First-principles data

compound & space group & system & functional & remark & energy of formation [eV] \\
\hline
MgYSc4Se8 & R3m & neutral Se vacancy (next to 4 Sc), 28-atom cell, from the pure elements & LDA & doubtful: it includes the strain energy of another functional's geometry & 4.76 \\
Al₂Ga₅As₇ & Imm2, No. 44 & neutral Al monovacancy, vs. pure elements, 28 atoms/cell & PET-OMat-S (machine-learned potential) & - & 3.39 \\